Simulation summary

Crystal & Space group & System & Functional & Result \\
\hline
Nb$_{6}$O & C2/m, monoclinic & - & HSE06 & DOS within ~0.4 eV of E$_{F}$ 0.506 states/eV per atom \\
Al$_{9}$CoMo$_{2}$ & P1, triclinic & Co$_{Al}^{0}$ defect (site 1 of 5), 36 atoms/cell & HSE06 & DOS within ~0.4 eV of E$_{F}$ 0.223 states/eV per atom; spin polarisation near the Fermi level 8.86 %; total spin magnetic moment of the cell 10.59 μ_B; maximum spin magnetic moment on a single atom 2.096 μ_B \\
AlCTi$_{2}$ MAX phase & - & - & MS-B86bl & DOS within ~0.4 eV of E$_{F}$ 0.370 states/eV per atom \\
Ag$_{3}$Au$_{8}$Ga$_{2}$ & Cmmm, orthorhombic & - & r2SCAN & DOS within ~0.4 eV of E$_{F}$ 0.294 states/eV per atom \\
Mo$_{3}$S$_{4}$Te$_{4}$V & Pm, monoclinic & - & BEEF-vdW & DOS within ~0.4 eV of E$_{F}$ 0.372 states/eV per atom \\
In$_{2}$MnZr$_{6}$ & P$\bar{6}$2m, hexagonal & - & MS-B86bl & DOS within ~0.4 eV of E$_{F}$ 1.095 states/eV per atom \\
C$_{2}$MoU & Pnma, orthorhombic & - & LDA+SOC & DOS within ~0.4 eV of E$_{F}$ 0.995 states/eV per atom \\
Be$_{3}$Nb & R$\bar{3}$m, rhombohedral & v$_{Nb}^{0}$ defect (16-fold site), 48 atoms/cell & r2SCAN & DOS within ~0.4 eV of E$_{F}$ 0.328 states/eV per atom \\